Simulation summary

| crystal | case | method | remark | mean distance from Al to 2 O neighbours (for the defect's Al) [Å] |
|---|---|---|---|---|
| α-quartz SiO<sub>2</sub> | (S<sub>O</sub>–Al<sub>Si</sub>) defect complex, defect charge +1, C1 point symmetry | RPBE at r2SCAN's lattice | the structure may be metastable in r2SCAN | 1.703 |